Calculated properties

| Formula | Functional | Remark | Reaction energy (each species adsorbed separately) [eV] |
|---|---|---|---|
| dissociation of adsorbed NH2N into adsorbed NH2 and N on Rh(100) | rev-vdW-DF2 | not checked against measurements | -1.43 |